First-principles data

We ran ωB97X-D3(BJ) on gaseous AlF3(C2H4) (name: (ethylene)trifluoroaluminium) and found that its aluminum–fluorine distance (centre to ligand) is 1.654 Å, its aluminum–carbon distance (centre to ligand) is 2.474 Å, its smallest C2H4-Al-F angle is 96 degrees, its largest C2H4-Al-F angle is 100 degrees and its θ_F-Al-F is 118 degrees.
When the gas-phase dissociative ionization e⁻ + MgCp → Mg⁺ + Cp + 2 e⁻ is calculated with PBE0-D3(BJ)//ωB97X-D3(BJ) (remark: not checked against measurements), the thermochemical threshold Eth(0 K) is 9.57 eV.